Within HSE06@PBE, NaLi3O2 (space group Pn-3m) is found to have a calculated energy gap of 5.48 eV.
YZrB₄ (space group P6/mmm) ((1+1) SL) was studied in rev-vdW-DF2, where its calculated energy gap equals 0.00 eV.
MgZnGa6 (space group P4/mmm) was studied in HSE06, where its calculated energy gap equals 0.00 eV.
AgZn₃InS₅ (space group P1) was studied in r2SCAN0, where its calculated energy gap equals 3.43 eV.
CuHgInTe₃ (space group Cm) was studied in HSE06, where its calculated energy gap equals 0.50 eV.
Within HSE06, CaGa2Se2Te2 (space group Cccm) is found to have a calculated energy gap of 1.76 eV.
Within CAM-B3LYP, SrPb₂O₂Br₂ (space group C2/m) is found to have a calculated energy gap of 6.18 eV.
Within HSE06, Mg₅S₄Se (space group R3m) is found to have a calculated energy gap of 3.75 eV.
GdSnC (space group P4/nmm) was studied in PBEsol+SOC, where its calculated energy gap equals 0.00 eV.
Within HSE06, VRh (space group Cmmm) (+0.8% uniaxial deformation along [001]) is found to have a calculated energy gap of 0.00 eV.
ScBiSbInO₆ (space group R3) (under 6 GPa) was studied in HSE06, where its calculated energy gap equals 3.77 eV.
NaNO₃ (space group R32) was studied in r2SCAN0, where its calculated energy gap equals 6.13 eV.